First-principles data

hexagonal Al6Ga2Ru (P-62m, hexagonal)
functional: WC
density of states within about 0.2 eV of the Fermi level: 0.276 states/eV per atom

tetragonal Cs3FO4 (I4/mmm, tetragonal), under an applied pressure of 4 GPa
functional: DFT-LDA
density of states within about 0.2 eV of the Fermi level: 1.212 states/eV per atom